{"compound": "Ga3AlN2As2", "space_group": "Cm", "method": "r2SCAN+D3(BJ)+SOC", "remark": "doubtful: it includes the strain energy of another functional's geometry", "ΔEf [eV per atom]": -0.38}
{"compound": "Ag5InSb", "space_group": "P4/mmm, no. 123", "method": "BEEF-vdW", "ΔEf [eV per atom]": 0.06}
{"compound": "NaSnH", "space_group": "P21/m, no. 11", "method": "PBEsol", "ΔEf [eV per atom]": -0.13}
{"compound": "Ti3TaMoAl", "space_group": "I4/mmm", "method": "vdW-DF-C09", "remark": "doubtful: it includes the strain energy of another functional's geometry", "ΔEf [eV per atom]": -0.14}